{"compound": "Bi2Te5", "space_group": "C2/m", "method": "vdW-DF2", "electronic DOS in a window of about ±0.2 eV centered on the Fermi energy [states/eV per atom]": 0.189}
{"compound": "PdPbF6", "space_group": "R-3", "system": "(0001) plane strained biaxially by -1%", "method": "DFT (r2SCAN)", "total (electronic + ionic) dielectric constant": 10}